First-principles data

amorphous SiO2 with 4.1 OH per nm², band of the bend of SiH bonded to two Cl and O (the lower in wavenumber of 2 such; one mode per cell) at the reacting site before the step O-SiHCl2* + H2O → O-SiHCl(OH)* + HCl (earlier: SiHCl3 binds at O-H and loses Cl as HCl), 1.5 nm² cell by rev-vdW-DF2 (remark: such values missed their lab check in r2SCAN+rVV10; one small patch, and a learned potential made the glass) -> harmonic frequency 772 cm-1
4H-SiC, defect pair of the C self-interstitial and an interstitial O atom, 4H polytype, charge 0, C1 symmetry, local vibrational mode: the 3rd highest of 6, shared by the defect's C and O by r2SCAN meta-GGA -> harmonic vibrational frequency 1020 cm-1, harmonic LVM frequency (defect carbon as ¹³C instead of ¹²C) 1016 cm-1, ω_harm (¹⁶O→¹⁸O at defect O) 993 cm-1, harmonic vibrational frequency with carbon-13 substituted for carbon-12 at a neighbouring site 1.48 Å from the defect's oxygen atom 1012 cm-1
diamond cubic Si, defect pair of substitutional Ge and an interstitial C atom, charge +1, Cs symmetry, local vibrational mode: the 2nd highest of 2 by r2SCAN meta-GGA -> harmonic vibrational frequency 861 cm-1, harmonic vibrational frequency (64-site supercell, single k-point) 868 cm-1, harmonic LVM frequency (defect carbon as ¹³C instead of ¹²C) 834 cm-1
(10-10) face of AlN whose topmost Al atoms each carry one NH2 and whose topmost N atoms each carry one H, band of the Al-N stretch of NH2 bonded to Al and Hf (one mode per cell) at the reacting site after the step N-H* + Hf(NEtMe)4 → N-Hf(NEtMe)3* + HNEtMe, 0.9 nm² cell by rev-vdW-DF2 (remark: the product may have lower forms) -> harmonic frequency 654 cm-1